Simulation summary

At the PET-OMat-S (machine-learned potential) level, MgInBi in No. 62 shows a K0 of 32 GPa. At the rVV10 level, Br substituting for S (BrS) (next to 3 Mo) in NbMo3S4Se4 in No. 25 (substitution level 1/16) shows an electronic density of states near the Fermi level (within about 0.4 eV) of 0.299 states/eV per atom. At the LDA level, Zr5Mo (101) in No. 123 (slab thickness = 6.4 Å) shows a theoretical bandgap of 0.00 eV. According to HSE06, Co3PtAl4 in No. 123 has an electronic density of states near the Fermi level (within about 0.4 eV) of 0.251 states/eV per atom. According to PET-MAD-S 1.6 (machine-learned potential), LaRhGe2 (001) in No. 63 (slab thickness = 8.7 Å) has a surface energy of 1.07 J m-2. According to MACE-MPA-0 (machine-learned potential), ordered ZnS0.6Se0.4 in No. 44 has a ΔEf of -0.77 eV/atom. According to r²SCAN+rVV10+SOC, ZnInF6 (11-20) in No. 148 (slab thickness = 13.2 Å) has an electronic density of states near the Fermi level (within about 0.2 eV) of 0.801 states/eV per atom. At the AM05 level, Sc substituting for Ta (site 1 of 2) in TiTa2NbC4 in P4mm (1 in 8) shows an electronic density of states near the Fermi level (within about 0.4 eV) of 0.297 states/eV per atom. According to AM05, the (10-10) surface of Y2ZrZn3 in P-3m1 (8.4 Å film) has an electronic density of states near the Fermi level (within about 0.2 eV) of 1.091 states/eV per atom. At the LDA level, a neutral Te vacancy in a sheet of SnTeS4 (36-atom cell, from the pure elements) (remark: doubtful: it includes the strain energy of another functional's geometry) shows a formation enthalpy of 3.87 eV. At the r2SCAN level, a neutral Ga-site vacancy (VGa) (site 5 of 6) in InGa6P7 in No. 160 (42-atom supercell, referenced to the pure elements) shows a formation enthalpy of 4.74 eV. According to HSE06, Cu2O3 (110) in No. 43 (slab thickness = 11.2 Å) has a theoretical bandgap of 0.87 eV. According to HSE06, InGa2B2P5 (11-20) in No. 160 (slab thickness = 7.3 Å) has a theoretical smallest valence-to-conduction band gap at the same k-point of 1.561 eV. At the PBEsol level, the (101) surface of Ir3Ge in I4/mcm (6.6 Å film) shows a work function of 5.03 eV. According to HISS, a neutral Rh-site vacancy (VRh) in LaNiRhSn2 in No. 129 (30-atom supercell) has an electronic density of states near the Fermi level (within about 0.4 eV) of 0.383 states/eV per atom. At the r²SCAN+SOC level, AgInSn3 (001) in No. 12 (slab thickness = 11.6 Å) (remark: doubtful: it includes the strain energy of another functional's geometry) shows a surface energy of 0.40 J m-2. According to r2SCAN, Hf2Pt12AlGa in No. 139 has a ΔEf of -0.89 eV/atom. According to HSE06, TiMn2O6 (10-10) in No. 162 (slab thickness = 4.1 Å) (remark: not the ground state) has a CBM depth below vacuum of 6.52 eV. According to HSE06, Ni substituting for Rh (NiRh) in A15 Cr3Rh (substitution level 1/8) (remark: doubtful: the cells may differ in a second way, such as a distortion that only some of them made, so their differences needn't come from the stated change) has an electronic density of states near the Fermi level (within about 0.4 eV) of 0.723 states/eV per atom. According to TM, the (11-20) surface of YTlSSe in P63mc (10.1 Å film) has an ionization energy of 4.25 eV. At the r2SCAN level, Ru substituting for Co (Ru(Co)) in V2CoGa in No. 123 (substitution level 1/8) shows a cell parameter a of 3.627 Å, a lattice parameter c of 3.901 Å, an average bond length at the dopant site (12 nearest neighbors) of 2.650 Å and a change in average atomic volume of 3.279 %. At the r2SCAN level, Ta2Nb5 (110) in No. 139 (slab thickness = 9.3 Å) shows a surface energy of 2.30 J m-2. At the PBEsol+DMFT level, MnCl2Br2 in No. 2 shows a max. long-lived d moment (PM state) of 3.279 μ_B and a largest unscreened (instantaneous) d-shell local moment of 3.486 μ_B. According to r²SCAN+rVV10, LaCu2InO4 (11-20) in No. 164 (slab thickness = 5.4 Å) has a CBM depth below vacuum of 3.39 eV.